La2NiSi2 (Cmcm, #63) | r2SCAN meta-GGA | magnetic moment: 0.0 Bohr magnetons per atom
BS (P-3c1, #165) | rev-vdW-DF2 | magnetic moment: 0.0 Bohr magnetons per atom
Mg2Pt2W3MoS16 (Cmm2, #35) | r²SCAN+rVV10 | magnetic moment: 0.0 Bohr magnetons per atom
Mg3Zr4N7 (C2/m) | r2SCAN meta-GGA | magnetic moment: 0.0 Bohr magnetons per atom
Lu3Ru4Ge13 (Pm-3n, #223) | r2SCAN meta-GGA | magnetic moment: 0.0 Bohr magnetons per atom
Ca7Si2As2 (Fd-3m) | r²SCAN+rVV10 | magnetic moment: 0.0 Bohr magnetons per atom
SiI2 (Pnma, #62) | r²SCAN+rVV10 | magnetic moment: 0.0 Bohr magnetons per atom
HfZn2Al (P4/mmm, #123) | r2SCAN meta-GGA | magnetic moment: 0.0 Bohr magnetons per atom